First-principles data

monoclinic HfO2 (space group P21/c), interstitial H next to interstitial N, net spin 1 μB at charge +1 and 0 μB at charge 0, in a metastable form at charge +1 by DD-r2SCAN (remark: one charge is never the lowest (negative U); the host also self-traps holes; such values missed their lab check) → vertical emission energy for radiative capture of a hole by the defect in charge state 0 0.36 eV, vertical photoionization energy for hole emission from charge state +1 3.73 eV
elemental silicon-I, chromium interstitial defect, total spin moment of 5 μB in the +1 charge state and 4 μB in the 0 charge state by DD-r2SCAN (remark: such values missed their lab check) → vertical transition energy for radiative electron capture, initial charge state +1 0.06 eV, vertical absorption energy for exciting an electron from the defect at charge 0 to the conduction band 0.11 eV, vertical emission energy for radiative capture of a hole by the defect in charge state 0 1.04 eV, vertical photoionization energy for hole emission from charge state +1 1.09 eV